Within r2SCAN+rVV10//rev-vdW-DF2, CHC(O)O* dissociation to CC(O)O* + H* at the (321) surface of molybdenum (remark: the same calculation in rev-vdW-DF2 missed its lab check) is found to have an activation energy from the adsorbed reactant of 0.45 eV. Within rev-vdW-DF2, the bond scission of adsorbed Ta(C$_{2}$H$_{4}$)I$_{4}$ that gives TaI$_{4}$* and C$_{2}$H$_{4}$* on the Al-terminated (110) surface of Al$_{3}$Ta (remark: this method missed its lab check) is found to have an activation energy from the adsorbed reactant of 0.38 eV. the dissociation step CH$_{3}$NC(CH$_{3}$)(O)NCH$_{3}$(ad) → MeC(NMe)2(ad) + O(ad) on Ru(10$\bar{1}$5) (Me-amd: N,N'-dimethylacetamidinate) was studied in RPBE//rev-vdW-DF2, where its activation energy from the adsorbed reactant equals 0.41 eV. CH$_{3}$CH$_{2}$I* dissociation to C$_{2}$H$_{5}$* + I* at the (111) surface of rhodium was studied in optB88-vdW//rev-vdW-DF2 (remark: the same calculation in rev-vdW-DF2 missed its lab check), where its activation energy from the adsorbed reactant equals 0.40 eV and its transition-state energy relative to the gas-phase reactant equals -0.92 eV.